1. WCu2S4, isolated sheet, ε_biax = +4% in plane: r²SCAN mean in-plane stress, positive in tension 2.087 N/m